Ba3Nb16O23 in Cmmm, #65, (010)-oriented surface by DFT (r2SCAN) → surface energy 0.83 J/m2
CrUO4 in Pbcn, #60, (001)-oriented surface by DFT (r2SCAN) → surface energy 1.39 J/m2
Ca2ZrO4 in Pbca, #61, (100)-oriented surface by DFT (r2SCAN) → surface energy 1.14 J/m2
orthorhombic GdScO3, (121)-oriented surface by DFT (r2SCAN) → surface energy 1.34 J/m2
Bi2SeS2 in R3m, #160, (0001)-oriented surface by r²SCAN+D4 → surface energy 0.13 J/m2
Cu8Mg4Ge4Te15S in Cm, #8, (30-1)-oriented surface by DFT (r2SCAN) (remark: may be polar) → surface energy 0.40 J/m2
Pd5AgSn3 in P63/mcm, #193, (10-10)-oriented surface by RPBE → surface energy 0.70 J/m2
C15 HfNi2 in Fd-3m, (111) surface, no spin by DFT-PBEsol → surface energy 2.36 J/m2
TiSn15H64 in P1, #1, (1-10)-oriented surface by r²SCAN+rVV10 → surface energy 0.08 J/m2
Bi8In4Nb3TcO28 in P1, #1, (01-1)-oriented surface by DFT (r2SCAN) → surface energy 0.75 J/m2
Ba2LaAg5S6 in C2/m, #12, (10-1)-oriented surface by r²SCAN+rVV10 → surface energy 0.66 J/m2
Zr5Hg3 in I4/mcm, (001) surface by DFT (r2SCAN) → surface energy 1.45 J/m2
Sr2Zn3As2O2 in I4/mmm, #139, (101)-oriented surface by DFT (r2SCAN) → surface energy 0.88 J/m2
WRu3Si2 in P4/mmm, #123, (102)-oriented surface by DFT (r2SCAN) → surface energy 2.59 J/m2
Ta18WGe11 in C2, #5, (20-1)-oriented surface by DFT (r2SCAN) → surface energy 1.70 J/m2
Ca2GdO3 in P-3m1, (10-13) surface by DFT (r2SCAN) → surface energy 0.86 J/m2